DFT results

* MnZr2Ta [Immm, orthorhombic], with the lattice vectors of TaNb2Mn: HSE (remark: without LO-TO splitting) highest phonon wavenumber at q = 0 (without LO–TO splitting) 311 cm^-1
* PtCuW2 [Pmmm, orthorhombic]: GGA-PBEsol (remark: without LO-TO splitting) highest phonon wavenumber at q = 0 (without LO–TO splitting) 223 cm^-1